With r2SCAN meta-GGA, we obtain for an O vacancy with added 2 H near the interface of amorphous HfO2 on amorphous InGaZn4O7 (0.9 Å into the amorphous InGaZn4O7 from interface 2) (remark: one site in one model; includes a wider rearrangement of the stack; not checked against measurements) a reaction energy of passivation with H2 as the atomic reservoir, EF at midgap of amorphous InGaZn4O7 (negative if exothermic) of -3.23 eV.